According to PBEsol (partly with r2SCAN force constants) + T-matrix and Boltzmann transport, a Mn-on-C substitution in 4H-SiC (P6_3mc, hexagonal) (4H polytype, quasi-cubic (k) C site, charge +2, 3 unpaired electrons, Mn relaxed off the site, like an interstitial beside a vacancy, no free-carrier scattering, 1e20 defects/cm³, averaged over directions) (remark: the same calculation in r2SCAN missed its lab check on dopants that give free carriers; leaves out scattering by the defect's spin or reorientation; from a small supercell, whose images affect the defect strongly) has a LTC at 300 K with the defect modelled solely by its mass difference ΔM of 231 W/m-K. At the PBEsol (partly with r2SCAN force constants) + T-matrix and Boltzmann transport level, the Mg interstitial in AlN (charge +2, no free-carrier scattering, averaged over directions) (remark: the same calculation in r2SCAN missed its lab check on dopants that give free carriers; the defect's scattering is probably a little low) shows a 300 K lattice thermal conductivity at a defect density of 1E17 cm-3 of 312 W/m-K, a lattice thermal conductivity (LTC) with 1 × 10^18 defects/cm^3 at T = 300 K of 308 W/m-K, a κ_lat(300 K) at a defect concentration of 1×10¹⁹ cm⁻³ of 273 W/m-K, a lattice contribution to the thermal conductivity at 300 K with 1 × 10²⁰ defects per cm³ of 163 W/m-K and a phononic thermal conductivity at 300 K with 1 × 10²¹ defects per cubic centimetre of 65.6 W/m-K.